At the PBEsol on HSE06 geometries level, a Ni-for-Hf substitution (Ni_Hf) in monoclinic HfO₂ (P2₁/c) (charge +2, spin 1, about C1 symmetry, nucleus: Hf with 7 O at 2.01 to 2.28 Å, 4.04 Å from the atom with the most spin) (remark: hardly checked against measurements for such a metal; a lower, rearranged state exists; the isotropic part lacks core polarization) shows an isotropic hyperfine coupling constant of ¹⁷⁷Hf of -7.42 MHz and a ¹⁷⁷Hf dipolar HFC A_dip (A∥ = A_iso + 2A_dip) of 0.05 MHz.